First-principles data

When acetylacetonate release MoO(acac)* → MoO* + acac* on molybdenum (321) (acac: acetylacetonate) is calculated with harmonic transition-state theory on RPBE//rev-vdW-DF2, the log10(kf/s⁻¹) at 200 °C is 10.9, the log10(kf/s⁻¹) at 300 °C is 11.4, the log10(kf/s⁻¹) at 400 °C is 11.7 and the log10 of the reverse rate constant in s⁻¹ at 300 °C, per site at unit coverages is 11.1.

We ran r²SCAN on interstitial O in amorphous Ga-Zn oxide (Ga:Zn = 2:1) (at a site where it rests at charge 0 as a peroxide ion, with O bonded to Ga at 1.90 Å, and O bonded to Zn at 2.05 Å, Zn at 2.08 Å, Ga at 2.19 Å) (remark: a learned potential made the glass; not checked against measurements, and a related check on crystals missed; a single hole may be bound too weakly; one site in one model; includes a lasting rearrangement of the glass) and found that its effective electron–electron correlation energy U is -0.06 eV.

When the ligand transfer F* + SiBr4 → Br* + SiFBr3, which hands Br to a top In atom (originally bonded to 3 O and 3 F) on fluorinated In2O3(111) surface of the bixbyite phase at a F coverage of 3.4 nm⁻² (in-plane supercell area: 1.78 nm2) is calculated with transition-state theory on ωB97M-V//r²SCAN+rVV10 (remark: r2SCAN+rVV10 missed its lab check on barriers; a higher saddle may lie on the way; a lower path may exist; the barrier may be largely the molecule's release from another site; the reagent may bind far more strongly at the surface's O), the base-10 logarithm of the forward rate constant in s⁻¹ at 150 °C, with the adsorbed state as the initial state is -0.1, the base-10 logarithm of the forward rate constant in s⁻¹ at 250 °C, with the adsorbed state as the initial state is 2.4 and the base-10 logarithm of the forward rate constant in s⁻¹ at 350 °C, with the adsorbed state as the initial state is 4.2.

We ran DD-PBE0 on HSE06 geometries on the cobalt interstitial adjacent to gallium at a substitutional site in Si (charge 0, spin 1, about C3v symmetry, nucleus: Si with 4 Si at 2.36 to 2.39 Å and 1 Co at 2.75 Å, 2.75 Å from the atom with the most spin, mean of 3 alike) (remark: the isotropic part lacks core polarization) and found that its ²⁹Si Fermi contact term is -10.1 MHz and its anisotropic ²⁹Si hyperfine constant b (A∥ = a + 2b) is -1.04 MHz.